Simulation summary

Q: What does RPBE//rev-vdW-DF2 give for dissociation of adsorbed SiH<sub>3</sub>Cl into SiH<sub>2</sub>Cl* and H* on Si-terminated CoSi<sub>2</sub>(111) bearing 1.3 ⁱPr-amd per nm² (1.49 nm² cell, iPr-amd: N,N'-diisopropylacetamidinate) (remark: the clean surface's cell may differ in width; DFT didn't follow the whole path; the clean surface's value is doubtful; it binds differently on the clean surface)?
A: The transition-state destabilization relative to the clean surface, both energies referenced to the gas (positive = less stable) is 0.92 eV.

Task: estimate the rev-vdW-DF2 result for the reaction Ir(MeCp)(cod)* → Ir(MeCp)* + cod* on Ir(211) precovered with 1.1 (MeCp) per nm² (1.82 nm² cell, cod: 1,5-cyclooctadiene) (remark: this method missed its lab check on clean surfaces' barriers; DFT didn't follow the whole path; it binds differently on the clean surface; the clean surface's value is doubtful).
Answer: transition-state destabilization relative to the clean surface, both energies referenced to the gas (positive = less stable) 0.73 eV

Q: What does RPBE//rev-vdW-DF2 give for the reaction Mo(CH2CHCH2)Cp(CO)2* → Mo(CH2CCH2)Cp(CO)2* + H* on Mo(321) precovered with 1.8 (Cp) per nm² (slab cell with a surface area of 1.67 nm²) (remark: the clean surface was searched harder than the layer; it binds differently on the clean surface)?
A: The transition-state destabilization relative to the clean surface, both energies referenced to the gas (positive = less stable) is 2.16 eV.

Task: estimate the r²SCAN+rVV10//rev-vdW-DF2 result for TiCl<sub>4</sub>(a) → TiCl<sub>3</sub>(a) + Cl(a) on Al-terminated Al<sub>3</sub>Ti(110) predosed to a coverage of 17.1 H atoms/nm² (slab cell with a surface area of 1.4 nm²) (remark: the same calculation in rev-vdW-DF2 missed its lab check on clean surfaces' barriers; the search may have missed a lower arrangement of the layer; it binds differently on the clean surface).
Answer: transition-state destabilization relative to the clean surface, both energies referenced to the gas (positive = less stable) 0.57 eV

Q: What does RPBE//rev-vdW-DF2 give for the reaction Rh(EtCp)(cod)* → Rh(cod)* + (EtCp)* on Rh(111) precovered with 5.7 CO per nm² (1.57 nm² cell, cod: 1,5-cyclooctadiene) (remark: the clean surface's value is doubtful; the saddle is mainly another motion than the bond's breaking)?
A: The transition-state destabilization relative to the clean surface, both energies referenced to the gas (positive = less stable) is -0.90 eV.

Task: estimate the optB88-vdW//rev-vdW-DF2 result for surface Co(CO)<sub>3</sub>(NO) splitting into Co(CO)<sub>3</sub> and NO, all adsorbed, on Al/Co-terminated CoAl(110) precovered with 4.4 H per nm² (slab cell with a surface area of 0.91 nm²) (remark: the same calculation in rev-vdW-DF2 missed its lab check on clean surfaces' barriers; the program warned about an electronic state; the clean surface's value is doubtful).
Answer: transition-state destabilization relative to the clean surface, both energies referenced to the gas (positive = less stable) 0.65 eV

Q: What does optB88-vdW//rev-vdW-DF2 give for the reaction RhF6* → RhF5* + F* on Si-terminated MnP-type RhSi(011) (axes b < a < c) precovered with 10.1 F per nm² (1.58 nm² cell) (remark: the same calculation in rev-vdW-DF2 missed its lab check on clean surfaces' barriers; the layer has a lower arrangement that the search missed; the saddle has no imaginary mode on a rigid slab; a structure isn't fully relaxed; the surface itself rearranges; the layer rearranges into a higher form than its reference, and a lower one may exist; may include a further rebuilding of the surface)?
A: The transition-state destabilization relative to the clean surface, both energies referenced to the gas (positive = less stable) is 0.84 eV.

Q: What does rev-vdW-DF2 give for HCl* → Cl* + H* on Si-terminated NbSi<sub>2</sub>(10-12) with 3.9 SiCl/nm² precoverage (slab cell with a surface area of 1.53 nm²) (remark: this method missed its lab check on clean surfaces' barriers; the clean surface's value is doubtful)?
A: The transition-state destabilization relative to the clean surface, both energies referenced to the gas (positive = less stable) is 0.15 eV.

Task: estimate the RPBE//rev-vdW-DF2 result for the reaction Ru(dmbd)(CO)3* + O* → Ru(CO)3* + CH3C(CH2)C(CH3)CH2O* on Ru(10-15) precovered with 5.9 O per nm² (1.69 nm² cell, dmbd: 2,3-dimethylbutadiene) (remark: the layer rearranges into a higher form than its reference, and a lower one may exist; the search may have missed a lower arrangement of the layer; the clean surface was searched harder than the layer; only an estimate, as no saddle converged; it binds differently on the clean surface; the clean surface's cell may differ in width).
Answer: transition-state destabilization relative to the clean surface, both energies referenced to the gas (positive = less stable) 1.94 eV

Q: What does RPBE//rev-vdW-DF2 give for the reaction ScCp2Cl* → ScCp2* + Cl* on Al/Sc-terminated Al3Sc(111) precovered with 15.3 Al per nm² (slab cell with a surface area of 2.03 nm²) (remark: the surface itself rearranges; the layer rearranges into a higher form than its reference, and a lower one may exist; only an estimate, as no saddle converged; it binds differently on the clean surface)?
A: The transition-state destabilization relative to the clean surface, both energies referenced to the gas (positive = less stable) is 0.13 eV.

Q: What does rev-vdW-DF2 give for the reaction AlCl3* → AlCl2* + Cl* on Al-terminated θ-CuAl2(001) precovered with 3.8 (Cp) per nm² (slab cell with a surface area of 1.83 nm²) (remark: this method missed its lab check on clean surfaces' barriers; the surface itself rearranges; the layer rearranges into a higher form than its reference, and a lower one may exist; the search may have missed a lower arrangement of the layer; only an estimate, as no saddle converged; it binds differently on the clean surface; the clean surface's cell may differ in width)?
A: The transition-state destabilization relative to the clean surface, both energies referenced to the gas (positive = less stable) is 1.68 eV.

Q: What does rev-vdW-DF2 give for the reaction Si<sub>2</sub>H<sub>6</sub>(a) + Br(a) → SiH<sub>3</sub>SiH<sub>2</sub>(a) + HBr(a) on Si-terminated (112) tetragonal WSi<sub>2</sub> precovered to 6.4 Br per nm² (slab cell with a surface area of 1.24 nm²) (remark: this method missed its lab check on clean surfaces' barriers; the layer has a lower arrangement that the search missed; the surface itself rearranges; the layer rearranges into a higher form than its reference, and a lower one may exist)?
A: The transition-state destabilization relative to the clean surface, both energies referenced to the gas (positive = less stable) is 1.51 eV.

Q: What does r²SCAN+rVV10//rev-vdW-DF2 give for SiH<sub>3</sub>N(CH<sub>3</sub>)<sub>2</sub>(ads) → N(CH<sub>3</sub>)<sub>2</sub>(ads) + SiH<sub>3</sub>(ads) on the Si-terminated (10-12) surface of TaSi<sub>2</sub> at a CH<sub>3</sub> precoverage of 7.9 nm⁻² (slab cell with a surface area of 1.53 nm²) (remark: the same calculation in rev-vdW-DF2 missed its lab check on clean surfaces' barriers; the layer has a lower arrangement that the search missed; the saddle has no imaginary mode on a rigid slab; the surface itself rearranges; the layer rearranges into a higher form than its reference, and a lower one may exist; it binds differently on the clean surface)?
A: The transition-state destabilization relative to the clean surface, both energies referenced to the gas (positive = less stable) is 2.45 eV.

Task: estimate the rev-vdW-DF2 result for the reaction HN(CH3)2* → N(CH3)2* + H* on Al-terminated γ-TiAl(110) precovered with 8.8 C per nm² (1.37 nm² cell) (remark: this method missed its lab check on clean surfaces' barriers; the layer has a lower arrangement that the search missed; the surface itself rearranges; counts from the reactant's rearranged layer; may include a further rebuilding of the surface; the layer is metastable).
Answer: transition-state destabilization relative to the clean surface, both energies referenced to the gas (positive = less stable) -1.15 eV

Task: estimate the rev-vdW-DF2 result for the reaction SiH<sub>2</sub>I<sub>2</sub>* → SiHI<sub>2</sub>* + H* on Co/Si-terminated CoSi(100) precovered with 1.9 (EtCp) per nm² (slab cell with a surface area of 1.56 nm²) (remark: this method missed its lab check on clean surfaces' barriers; the clean surface's cell may differ in width; the clean surface's value is doubtful).
Answer: transition-state destabilization relative to the clean surface, both energies referenced to the gas (positive = less stable) -0.24 eV

Q: What does r²SCAN+rVV10//rev-vdW-DF2 give for the reaction Si3H8* → SiH3SiHSiH3* + H* on Ni-terminated δ-Ni2Si(100) (axes b < a < c) precovered with 13.4 Si per nm² (1.05 nm² cell) (remark: the same calculation in rev-vdW-DF2 missed its lab check on clean surfaces' barriers; it binds differently on the clean surface)?
A: The transition-state destabilization relative to the clean surface, both energies referenced to the gas (positive = less stable) is 3.14 eV.